As measured, LiBaF3 (Pm-3m) has a = 3.996 Å (inverse cubic perovskite, X-ray powder diffraction) and a density of 5.237 g/cm³ (cubic, 293 K, X-ray density).
Q: What does PBE give for LiBaF3 [Pm-3m]?
A: The lattice constant a is 4.030 Å, the density is 5.106 g/cm³, the mean distance to the nearest neighbour is 2.182 Å and the mean distance from Li to its 6 nearest neighbours is 2.015 Å.

Q: What does LDA give for a sheet of Hf3ZrSe7Te [Cm] (1 layer) (remark: doubtful)?
A: The work function is 5.28 eV.